Simulation summary

formula, case, functional, result
sinoite (disilicon dinitride oxide), "O_N–Vac_Si pair, charge -2, spin 1/2, about C1 symmetry, nucleus: N with 2 Si at 1.63 to 1.64 Å, 2.93 Å from the atom with the most spin", HSE, isotropic ¹⁴N hfcc 19.3 MHz; nitrogen-14 anisotropic hyperfine parameter (A∥ − a)/2 2.82 MHz; CQ(¹⁴N) -1.21 MHz; asymmetry parameter η 0.43; integrated spin magnetization in the atom's Voronoi volume 0.058 electrons; spin-up minus spin-down s occupation in the atom's PAW sphere 0.007 electrons
gallium nitride, "point defect Na_Ga, charge +1, spin 3/2, about C3v symmetry, nucleus: N with 3 Ga at 1.94 to 1.96 Å and 1 Na at 2.23 Å, with the most spin, mean of 3 alike", PBEsol on HSE06 geometries, isotropic ¹⁴N hfcc 4.53 MHz; nitrogen-14 anisotropic hyperfine parameter (A∥ − a)/2 7.54 MHz; CQ(¹⁴N) 1.42 MHz; integrated spin magnetization in the atom's Voronoi volume 0.508 electrons